Ag2Zn in C2/c
functional: DFT (r2SCAN)
imaginary part of the interband dielectric function at 3 eV: 3.5
imaginary part of the interband dielectric function at 5 eV: 3.7

NaLa(SO4)2·H2O in P3121
functional: DFT (r2SCAN)
density: 3.30 g/cm³

S4 Ti1 Zr2 in C2/m, no. 12
functional: DFT (r2SCAN)
shortest Ti–S distance: 2.49 Å
shortest Zr–S distance: 2.56 Å

FrRa2Zn2F9 in R3m
functional: DFT (r2SCAN)
V_zz(Fr): 10.2 ×10²¹ V/m²
quadrupole asymmetry parameter for francium: 0.00

Ru3 Si1 Ti2 in Cmmm, no. 65
functional: DFT (r2SCAN)
electron occupation of the 3d subshell per titanium atom: 2.7
titanium 3d band centre (filled states only, Fermi level at zero): -2.93 eV
electron occupation of the 4d subshell per ruthenium atom: 7.4
ruthenium 4d band centre (filled states only, Fermi level at zero): -3.12 eV
electron occupation of the 3p subshell per silicon atom: 2.8
silicon 3p band centre (filled states only, Fermi level at zero): -4.70 eV

SrZr(PO4)2 in C2/m
functional: r2SCAN shifted to the HSE06 gap
zero-frequency electronic refractive index: 1.68
high-frequency dielectric constant: 2.82
n at 589 nm: 1.70
zero-frequency electronic birefringence Δn(0): 0.047
birefringence value (Δn) at λ = 589 nm: 0.050
ν_d: 54

La2PtZn in Amm2
functional: DFT (r2SCAN)
ρ × λ (worst axis): 21.1 ×10⁻¹⁶ Ω m²

F4 Rb1 Tl1 in Pbcm, no. 57
functional: r2SCAN with spin–orbit coupling
spin splitting of the valence band: 0.00 meV
spin-splitting parameter α of the valence band: 0.00 eV Å
conduction-band spin splitting: 0.00 meV
linear spin-splitting coefficient of the conduction band: 0.00 eV Å